{"formula": "PtCu5", "sg": "C2/m, no. 12", "xc": "DFT (r2SCAN)", "density of states within about 0.4 eV of the Fermi level [states/eV per atom]": 0.330}